V_O + Cl near the Al2O3/Si(001) interface, in amorphous Al2O3, 0.2 Å from interface 1, where the upper (001) face of Si meets Al2O3 by r2SCAN (remark: one site in one model; one charge is only metastable; the same calculation in HSE06 missed its lab check) → thermodynamic transition level ε(+1/0) relative to the Si valence band maximum 0.95 eV
diamond cubic elemental silicon (space group #227), S_Si-Sb_Si pair, charge 0, spin 1/2, about C3v symmetry, nucleus: Sb with 3 Si at 2.54 Å, part of the defect, 3.87 Å from the atom with the most spin by PBEsol on HSE06 geometries (remark: the cell is far too small for this state) → e²qQ/h for ¹²¹Sb 183 MHz, atomic spin population (Voronoi partitioning) 0.009 electrons
non-crystalline In–Ga–Zn oxide with [In]:[Ga]:[Zn] = 1:4:1, O atom (of a hydroxyl; neighbours Ga at 1.84 Å (which has 4 O), Zn at 2.05 Å (4 O); H at 0.981 Å; 0.98 Å from the defect) at interstitial H (charge +1; as a hydroxyl; nearest metals Ga at 2.4 Å, Zn at 2.5 Å, Ga at 3.1 Å, Ga at 3.2 Å and Ga at 3.3 Å) by r2SCAN (remark: such values missed their lab check; a learned potential made the glass; includes a lasting rearrangement of the glass) → C_Q(¹⁷O) 7.58 MHz, quadrupolar asymmetry 0.65
diamond(111) with H on all top C atoms, one apiece, etch step (*C)3CH + Cl(g) → (*C)3C• + HCl(g) (Cl• taking H), A = 0.88 nm² per surface cell by HSE06-D3(BJ)//r²SCAN+rVV10 (remark: not checked against measurements; its electronic state is in doubt; the gas has taken charge in one state, which semilocal DFT tends to put too low; without the halogen atom's spin-orbit coupling) → adsorption energy of the unreacted molecule (negative = exothermic) -0.78 eV
incoming C atom adsorbed on Rh(211) with 9.4 CO per nm² already on the surface, lateral cell area: 1.07 nm² by RPBE//rev-vdW-DF2 (remark: the same calculation in rev-vdW-DF2 missed its lab check on clean surfaces) → formation energy referenced to gas-phase CH4 and H2 1.58 eV, change in adsorption energy relative to the clean surface (positive = weaker binding) 0.24 eV
sapphire (aluminum(III) oxide), C_O-Ge_Al pair, ground-state configuration in each charge state by r2SCAN (remark: not checked against measurements) → ε(+/0) − Ev 2.00 eV, shift per unit pressure of the (+1/0) defect level measured from the valence band edge, ET − EV 1 meV/GPa, pressure derivative of the (+1/0) level depth below the conduction-band minimum 49 meV/GPa
MgZnO2 (Pmc2₁) with 3.12% Si on the Zn site, 6.6×10²⁰ Si atoms/cm³, atomically ordered alloy, neutral dopants on a regular lattice, r2SCAN cell of the dopant-free crystal, SOC off by LAK on r²SCAN geometries (remark: not checked against measurements) → number of free electrons per dopant atom 2
gaseous PH(iPr), name: hydrido(isopropyl)phosphorus by binary-encounter-Bethe (BEB) theory on G0W0 levels//ωB97X-D3(BJ) (remark: not checked against measurements) → electron ionization (EI) cross-section peak energy 67 eV
CH2 adsorbed on Si-terminated Mo3Si(110) precovered with 7.4 CH3 per nm², 1.35 nm² cell by r²SCAN+rVV10//rev-vdW-DF2 (remark: the same calculation in rev-vdW-DF2 missed its lab check on clean surfaces; the layer rearranges into a lower form than its reference) → formation energy referenced to gas-phase CH4 and H2 1.61 eV, change in adsorption energy relative to the clean surface (positive = weaker binding) 0.63 eV
cyclo[C(CH3)(SiCl)CHCHCHCH]* on ZrSi2(021), Si termination, indexed with c < a < b by optB88-vdW//rev-vdW-DF2 (remark: the same calculation in rev-vdW-DF2 missed its lab check) → E_form using CH4, SiH4, HCl and H2 gases as references 4.52 eV
a 2-atom Mg cluster on TiN(111), with a full layer of F in the places of the next N, lowest form found, unreacted with the surface by r²SCAN+rVV10 (remark: this method missed its lab check; an idealized termination) → energy gain per atom on clustering of isolated adatoms (positive if clustering is favorable) 0.32 eV, detachment energy of one atom to an isolated adatom 0.64 eV, ΔE per atom relative to bulk metal 1.37 eV, cohesive energy per atom of the adsorbed cluster, including its bonding to the surface, vs. free atoms (positive = bound) 0.45 eV
an O vacancy with added H near the interface of amorphous HfO2 on amorphous SiO2, 1.5 Å into the amorphous SiO2 from interface 1 by HISS (remark: one site in one model; the passivant doesn't stay bonded at the defect; its depth differs with its charge; not checked against measurements) → detachment energy of hydrogen as a free atom when the Fermi level lies at the valence band edge of amorphous HfO2 5.19 eV